Calculated properties

monoclinic HfO2 [P21/c], F on O's site next to N on O's site, in its lowest form at each charge by HSE (remark: the pair may not be bound; the supercell may bias an open shell's anisotropy; not checked against measurements) => change in defect formation energy at -1.5% volumetric strain under hydrostatic deformation, charge state +3, Fermi level at the VBM 73 meV, change in defect formation energy at +1.5% volumetric strain under hydrostatic deformation, charge state +3, Fermi level at the VBM -108 meV, ΔE_form (-2% biaxial strain, (001) plane, q = +3, E_F at VBM) -93 meV, ΔE_form (+2% biaxial strain, (001) plane, q = +3, E_F at VBM) -134 meV, ΔE_f (q = +3, E_F = E_VBM) at -1% strain under uniaxial stress along [100] -49 meV, ΔE_f (q = +3, E_F = E_VBM) at +1% strain under uniaxial stress along [100] 40 meV